First-principles data

The etch reaction HfF4(s) + 3 H(Me2amd)(g) → HfF(Me2amd)3(g) + 3 HF(g) (Me2amd = N,N'-dimethylacetamidinate) of crystalline HfF4 in C2/c was studied in r2SCAN+rVV10, where its total reaction energy per atom removed equals 3.97 eV. Within ωB97M-V//r2SCAN+rVV10, the reaction Mg* + 2 Htfac(g) → Mg vacancy holding 2 H + Mg(tfac)2(g) (tfac = trifluoroacetylacetonate) at a top Mg atom (originally bonded to 5 O) on bare MgO(100) (1.41 nm² cell) (remark: r2SCAN+rVV10 missed its lab check on which materials etch) is found to have a total reaction energy per atom removed of -0.25 eV. Within HSE06-D3(BJ)//r2SCAN+rVV10, the etch reaction AlF3(s) + Hacnac(g) → AlF2(acnac)(g) + HF(g) (acnac = 4-iminopent-2-en-2-olate) of crystalline AlF3 in R-3c (remark: only r2SCAN+rVV10 has a lab check's verdict) is found to have a total reaction energy per atom removed of 2.04 eV. The reaction Sn* + 4 F* + 3 Sn(acac)2(g) → Sn vacancy + SnF(acac)3(g) + 3 SnF(acac)(g) at a top Sn atom (originally bonded to 6 F) on (001) SnF4 (1.65 nm² cell) was studied in ωB97M-V//r2SCAN+rVV10 (remark: r2SCAN+rVV10 missed its lab check on which materials etch), where its total reaction energy per atom removed equals 3.41 eV. Within ωB97M-V//r2SCAN+rVV10, the reaction Zr* + 4 F* + 3 iPrOH(g) → Zr vacancy + ZrF(OiPr)3(g) + 3 HF(g) at a top Zr atom (originally bonded to 6 F) on β-ZrF4 (100) surface (1.54 nm² cell) (remark: r2SCAN+rVV10 missed its lab check on which materials etch) is found to have a total reaction energy per atom removed of 4.66 eV. The reaction Zn* + 2 F* + HCl(g) → Zn vacancy + ZnFCl(g) + HF(g) at a top Zn atom (originally bonded to 5 F) on (110) ZnF2 (1.65 nm² cell) was studied in RPBE//r2SCAN+rVV10 (remark: r2SCAN+rVV10 missed its lab check on which materials etch), where its total reaction energy per atom removed equals 1.20 eV. Within RPBE//r2SCAN+rVV10, the reaction Al* + 3 F* + 2 CH4(g) → Al vacancy + AlF(CH3)2(g) + 2 HF(g) at a top Al atom (originally bonded to 2 O and 2 F) on amorphous Al2O3 with 7.2 F/nm² (1.11 nm² cell) (remark: r2SCAN+rVV10 missed its lab check on which materials etch; one patch of a glass that a learned potential made; the surface is metastable, as it has a lower form) is found to have a total reaction energy per atom removed of 5.30 eV. Within ωB97M-V//r2SCAN+rVV10, the reaction Mg* + 2 Cl* + 2 Hhfac(g) → Mg vacancy + Mg(hfac)2(g) + 2 HCl(g) at a top Mg atom (originally bonded to 5 Cl) on (10-14) MgCl2 (1.56 nm² cell) (remark: r2SCAN+rVV10 missed its lab check on which materials etch) is found to have a total reaction energy per atom removed of 1.93 eV. Within rev-vdW-DF2//r2SCAN+rVV10, the reaction Ga* + 3 F* + SiBr4(g) → Ga vacancy + GaF2Br(g) + SiFBr3(g) at a top Ga atom (originally bonded to 3 F and 2 O) on (010) surface of fluorinated β-Ga2O3, 11.6 F atoms/nm² (1.37 nm² cell) (remark: r2SCAN+rVV10 missed its lab check on which materials etch; the surface is metastable, as it has a lower form) is found to have a total reaction energy per atom removed of 2.95 eV. The reaction In* + 3 F* + SiH4(g) → In vacancy + InHF2(g) + SiH3F(g) at a top In atom (originally bonded to 6 F) on (01-12) InF3 (1.17 nm² cell) was studied in RPBE//r2SCAN+rVV10 (remark: r2SCAN+rVV10 missed its lab check on which materials etch), where its total reaction energy per atom removed equals 2.40 eV. Within rev-vdW-DF2//r2SCAN+rVV10, the reaction Cu* + 2 Cl* + 2 HI(g) → Cu vacancy + CuI2(g) + 2 HCl(g) at a top Cu atom (originally bonded to 4 Cl) on (001) CuCl2 (1.67 nm² cell) (remark: r2SCAN+rVV10 missed its lab check on which materials etch; a lower magnetic state may exist; its electronic state is in doubt) is found to have a total reaction energy per atom removed of 1.94 eV. The reaction Cu* + Cl* + 2 CNCH3(g) → Cu vacancy + CuCl(CNCH3)2(g) at a top Cu atom (originally bonded to 3 Cl) on (110) CuCl (1.60 nm² cell) was studied in RPBE//r2SCAN+rVV10 (remark: not checked against measurements; the whole slab distorted, so it may not be the real surface), where its total reaction energy per atom removed equals -1.03 eV. Within r2SCAN+rVV10, the reaction La* + 3 F* + C2H6(g) → La vacancy + LaF2(C2H5)(g) + HF(g) at a top La atom (originally bonded to 9 F) on (0001) LaF3 (1.33 nm² cell) (remark: this method missed its lab check on which materials etch) is found to have a total reaction energy per atom removed of 9.09 eV. Within rev-vdW-DF2//r2SCAN+rVV10, the reaction Mg* + 2 F* + Hacac(g) → Mg vacancy + MgF(acac)(g) + HF(g) at a top Mg atom (originally bonded to 5 F) on (110) MgF2 (1.58 nm² cell) (remark: r2SCAN+rVV10 missed its lab check on which materials etch) is found to have a total reaction energy per atom removed of 4.67 eV. Within ωB97M-V//r2SCAN+rVV10, the reaction Hf* + 4 F* + HNMe2(g) → Hf vacancy + HfF3(NMe2)(g) + HF(g) at a top Hf atom (originally bonded to already come out onto the surface, 6.3 Å from its site, and has 6 F) on fluorinated monoclinic HfO2(-111), with 18.3 F per nm² (in a rebuilt form of the surface, 1.31 nm² cell) (remark: r2SCAN+rVV10 missed its lab check on which materials etch; the surface has many rebuilt forms, and lower ones may exist; the surface is metastable, as it has a lower form) is found to have a total reaction energy per atom removed of 4.04 eV. The reaction Zr* + 4 F* + 3 C2H6(g) → Zr vacancy + ZrF(C2H5)3(g) + 3 HF(g) at a top Zr atom (originally bonded to already come out onto the surface, 6.4 Å from its site, and has 6 F) on fluorinated monoclinic ZrO2(-111) surface at a F coverage of 18.0 nm⁻² (in a rebuilt form of the surface, 1.33 nm² cell) was studied in ωB97M-V//r2SCAN+rVV10 (remark: r2SCAN+rVV10 missed its lab check on which materials etch; the surface has many rebuilt forms, and lower ones may exist; the surface is metastable, as it has a lower form), where its total reaction energy per atom removed equals 10.05 eV.